{"compound": "BiCu₂SbS₄", "space_group": "Pmn2₁", "method": "HSE06+D3", "strongest Raman line above 50 cm⁻¹ in HSE06 [cm⁻¹]": 355, "scattering efficiency of the strongest Raman line above 50 cm⁻¹ in HSE06 [10⁻⁹ per cm and steradian]": 14128.5, "scattering efficiency of all the Raman lines above 50 cm⁻¹, longitudinal ones aside, in HSE06 [10⁻⁹ per cm and steradian]": 37993.3, "share of the strongest Raman line in the spectrum's area, in HSE06 [%]": 37, "highest vibration at Γ, without the longitudinal shift, in HSE06 [cm⁻¹]": 364}